[r²SCAN] LaMg3Ga2 (Immm): electrons per atom (filled shells, La 5d) = 2.5, band centre from the Fermi level (filled shells, La 5d) = -2.04 eV, electrons per atom (filled shells, La 4f) = 0.1, band centre from the Fermi level (filled shells, La 4f) = -1.33 eV, electrons per atom (filled shells, Ga 4s) = 1.4, band centre from the Fermi level (filled shells, Ga 4s) = -6.45 eV
[r2SCAN+U] FeTi3(PO4)6 (R3): electrons per atom (filled shells, Fe 3d) = 5.6, band centre from the valence band top (filled shells, Fe 3d) = -5.43 eV, electrons per atom (filled shells, Ti 3d) = 1.9, band centre from the valence band top (filled shells, Ti 3d) = -3.95 eV, electrons per atom (filled shells, P 3p) = 1.0, band centre from the valence band top (filled shells, P 3p) = -5.04 eV
[r2SCAN+rVV10] BiC3N3H6S6 (P-1): electrons per atom (filled shells, N 2p) = 3.9, band centre from the valence band top (filled shells, N 2p) = -6.40 eV, electrons per atom (filled shells, H 1s) = 0.5, band centre from the valence band top (filled shells, H 1s) = -8.23 eV, electrons per atom (filled shells, S 3p) = 4.3, band centre from the valence band top (filled shells, S 3p) = -1.97 eV
[r²SCAN] La3Tl (Pm-3m): electrons per atom (filled shells, Tl 6p) = 2.1, band centre from the Fermi level (filled shells, Tl 6p) = -1.18 eV
[r2SCAN+rVV10] C10H10F2N6O6 (P2_1/c): electrons per atom (filled shells, C 2p) = 2.1, band centre from the valence band top (filled shells, C 2p) = -6.06 eV, electrons per atom (filled shells, H 1s) = 0.5, band centre from the valence band top (filled shells, H 1s) = -7.44 eV, electrons per atom (filled shells, O 2p) = 4.7, band centre from the valence band top (filled shells, O 2p) = -2.86 eV
[r²SCAN] Y2Sc2CSb2 (I4/mmm): electrons per atom (filled shells, Y 4d) = 2.1, electrons per atom (filled shells, Sc 3d) = 1.8, band centre from the Fermi level (filled shells, Sc 3d) = -2.66 eV, electrons per atom (filled shells, C 2p) = 3.5, band centre from the Fermi level (filled shells, C 2p) = -2.82 eV, electrons per atom (filled shells, Sb 5s) = 1.5
[r²SCAN] CaGdPt2 (P4/mmm): electrons per atom (filled shells, Gd 5d) = 2.2, band centre from the Fermi level (filled shells, Gd 5d) = -3.24 eV, electrons per atom (filled shells, Gd 4f) = 7.1, band centre from the Fermi level (filled shells, Gd 4f) = -5.23 eV, electrons per atom (filled shells, Pt 5d) = 9.2, band centre from the Fermi level (filled shells, Pt 5d) = -3.16 eV
[r2SCAN+rVV10] Ba3La2YTe6 (C2/m): electrons per atom (filled shells, Te 5s) = 1.7, band centre from the Fermi level (filled shells, Te 5s) = -12.02 eV, electrons per atom (filled shells, Te 5p) = 4.9, band centre from the Fermi level (filled shells, Te 5p) = -3.75 eV
[r2SCAN+rVV10] ordered AgTe0.5Se0.5 (P1): electrons per atom (filled shells, Ag 4d) = 9.8, band centre from the Fermi level (filled shells, Ag 4d) = -4.12 eV, electrons per atom (filled shells, Te 5s) = 1.9, band centre from the Fermi level (filled shells, Te 5s) = -11.44 eV, electrons per atom (filled shells, Te 5p) = 4.3, band centre from the Fermi level (filled shells, Te 5p) = -2.96 eV
[r²SCAN] BaIn2HfF8 (P2/m): electrons per atom (filled shells, Ba 5p) = 5.9, band centre from the valence band top (filled shells, Ba 5p) = -11.63 eV, electrons per atom (filled shells, In 5s) = 1.8, band centre from the valence band top (filled shells, In 5s) = -1.60 eV, electrons per atom (filled shells, In 5p) = 0.4, band centre from the valence band top (filled shells, In 5p) = -4.18 eV
[r²SCAN] YScRhZn (F-43m): electrons per atom (filled shells, Zn 3d) = 9.9, band centre from the Fermi level (filled shells, Zn 3d) = -7.44 eV
[r2SCAN+rVV10] RbCH4 (Pnma): electrons per atom (filled shells, Rb 4p) = 6.0, band centre from the Fermi level (filled shells, Rb 4p) = -13.76 eV, electrons per atom (filled shells, C 2p) = 3.6, band centre from the Fermi level (filled shells, C 2p) = -8.16 eV, electrons per atom (filled shells, H 1s) = 0.6, band centre from the Fermi level (filled shells, H 1s) = -8.15 eV
[r2SCAN+rVV10] Tl2BiSbS4 (Imma): electrons per atom (filled shells, Tl 6s) = 1.9, band centre from the Fermi level (filled shells, Tl 6s) = -4.89 eV, electrons per atom (filled shells, Tl 6p) = 1.0, electrons per atom (filled shells, Bi 6s) = 2.0, band centre from the Fermi level (filled shells, Bi 6s) = -10.77 eV, electrons per atom (filled shells, Bi 6p) = 2.2
[r2SCAN+U] BaMnB2O5 (P2_1/c): electrons per atom (filled shells, O 2p) = 5.1, band centre from the valence band top (filled shells, O 2p) = -4.16 eV
[r2SCAN+rVV10] C7H7N5O2S (P-1): electrons per atom (filled shells, C 2p) = 2.8, band centre from the valence band top (filled shells, C 2p) = -4.26 eV, electrons per atom (filled shells, H 1s) = 0.6, band centre from the valence band top (filled shells, H 1s) = -5.67 eV, electrons per atom (filled shells, O 2p) = 4.8, band centre from the valence band top (filled shells, O 2p) = -2.95 eV
[r²SCAN] La3IrO7 (Cmcm): electrons per atom (filled shells, La 5d) = 1.1, band centre from the valence band top (filled shells, La 5d) = -3.34 eV, electrons per atom (filled shells, La 4f) = 0.2, band centre from the valence band top (filled shells, La 4f) = -2.35 eV, electrons per atom (filled shells, Ir 5d) = 6.3, band centre from the valence band top (filled shells, Ir 5d) = -4.33 eV
[r2SCAN+U+rVV10] PbMn3Br8 (R-3m): electrons per atom (filled shells, Pb 6s) = 2.0, band centre from the valence band top (filled shells, Pb 6s) = -6.38 eV, electrons per atom (filled shells, Pb 6p) = 1.5, electrons per atom (filled shells, Mn 3d) = 5.2, band centre from the valence band top (filled shells, Mn 3d) = -3.54 eV, electrons per atom (filled shells, Br 4p) = 5.5
[r²SCAN] ScRuAuZn (Pmmm): electrons per atom (filled shells, Zn 3d) = 10, band centre from the Fermi level (filled shells, Zn 3d) = -7.37 eV
[r²SCAN] T′-phase lanthanum copper oxide: electrons per atom (filled shells, La 5d) = 1.2, band centre from the valence band top (filled shells, La 5d) = -2.33 eV, electrons per atom (filled shells, La 4f) = 0.2, band centre from the valence band top (filled shells, La 4f) = -1.32 eV, electrons per atom (filled shells, Cu 3d) = 9.3, band centre from the valence band top (filled shells, Cu 3d) = -2.64 eV
[r2SCAN+rVV10] Na2TlIn3I6 (C2/m): electrons per atom (filled shells, I 5p) = 5.4, band centre from the valence band top (filled shells, I 5p) = -2.40 eV
[r²SCAN] YCuZnGa2 (I-4m2): electrons per atom (filled shells, Y 4d) = 2.2, band centre from the Fermi level (filled shells, Y 4d) = -2.25 eV, electrons per atom (filled shells, Cu 3d) = 9.7, band centre from the Fermi level (filled shells, Cu 3d) = -3.22 eV, electrons per atom (filled shells, Zn 3d) = 9.9, band centre from the Fermi level (filled shells, Zn 3d) = -7.60 eV
[r²SCAN] indium orthovanadate (InVO4) (Pnc2): electrons per atom (filled shells, O 2p) = 4.8, band centre from the valence band top (filled shells, O 2p) = -2.32 eV
[r²SCAN] TiNb3Al4 (Pmn2_1): electrons per atom (filled shells, Ti 3d) = 2.8, band centre from the Fermi level (filled shells, Ti 3d) = -1.62 eV, electrons per atom (filled shells, Nb 4d) = 4.4, band centre from the Fermi level (filled shells, Nb 4d) = -1.88 eV, electrons per atom (filled shells, Al 3p) = 2.2, band centre from the Fermi level (filled shells, Al 3p) = -3.18 eV
[r²SCAN] Mg3Pd2As2 (Pbcm): electrons per atom (filled shells, Pd 4d) = 9.5, band centre from the Fermi level (filled shells, Pd 4d) = -3.50 eV, electrons per atom (filled shells, As 4s) = 1.7, band centre from the Fermi level (filled shells, As 4s) = -11.71 eV, electrons per atom (filled shells, As 4p) = 4.5, band centre from the Fermi level (filled shells, As 4p) = -3.80 eV
[r2SCAN+U] Li2CrTc3O8 (R3m): electrons per atom (filled shells, Cr 3d) = 4.1, band centre from the valence band top (filled shells, Cr 3d) = -3.67 eV, electrons per atom (filled shells, Tc 4d) = 5.0, band centre from the valence band top (filled shells, Tc 4d) = -4.60 eV, electrons per atom (filled shells, O 2p) = 4.9, band centre from the valence band top (filled shells, O 2p) = -5.53 eV
[r²SCAN] La4Ir2Sn (Cmcm): electrons per atom (filled shells, La 5d) = 2.0, band centre from the Fermi level (filled shells, La 5d) = -2.27 eV, electrons per atom (filled shells, La 4f) = 0.2, band centre from the Fermi level (filled shells, La 4f) = -2.00 eV, electrons per atom (filled shells, Ir 5d) = 8.0, band centre from the Fermi level (filled shells, Ir 5d) = -2.64 eV
[r2SCAN+rVV10] C30H38N6O2 (P-1): electrons per atom (filled shells, N 2p) = 3.3, band centre from the valence band top (filled shells, N 2p) = -4.73 eV
[r2SCAN+U] MgNiMnF6 (P-31c): electrons per atom (filled shells, Ni 3d) = 8.2, band centre from the valence band top (filled shells, Ni 3d) = -2.69 eV, electrons per atom (filled shells, Mn 3d) = 5.1, band centre from the valence band top (filled shells, Mn 3d) = -1.45 eV, electrons per atom (filled shells, F 2p) = 5.8, band centre from the valence band top (filled shells, F 2p) = -4.17 eV
[r²SCAN] Ta4InSnC2 (P-6m2): electrons per atom (filled shells, Sn 5s) = 1.4, band centre from the Fermi level (filled shells, Sn 5s) = -8.45 eV, electrons per atom (filled shells, Sn 5p) = 2.8, band centre from the Fermi level (filled shells, Sn 5p) = -4.34 eV, electrons per atom (filled shells, C 2p) = 3.2, band centre from the Fermi level (filled shells, C 2p) = -5.36 eV
[r²SCAN] Ni3PdGe4 (Pm): electrons per atom (filled shells, Ni 3d) = 8.9, band centre from the Fermi level (filled shells, Ni 3d) = -2.48 eV, electrons per atom (filled shells, Pd 4d) = 9.2, band centre from the Fermi level (filled shells, Pd 4d) = -4.26 eV, electrons per atom (filled shells, Ge 4s) = 1.5, band centre from the Fermi level (filled shells, Ge 4s) = -9.12 eV
[r2SCAN+rVV10] (PCl6)(P5N4Cl12) (P2_1/m): electrons per atom (filled shells, P 3p) = 1.6, band centre from the valence band top (filled shells, P 3p) = -6.06 eV, electrons per atom (filled shells, N 2p) = 4.4, band centre from the valence band top (filled shells, N 2p) = -3.22 eV, electrons per atom (filled shells, Cl 3p) = 5.2, band centre from the valence band top (filled shells, Cl 3p) = -2.74 eV
[r²SCAN] CaYbH2Cl2 (P4mm): electrons per atom (filled shells, Cl 3p) = 5.5, band centre from the valence band top (filled shells, Cl 3p) = -6.43 eV